wolframite-type ScTaO₄(001) slab, film thickness 5.1 Å; RPBE; computed minimum direct energy gap 2.979 eV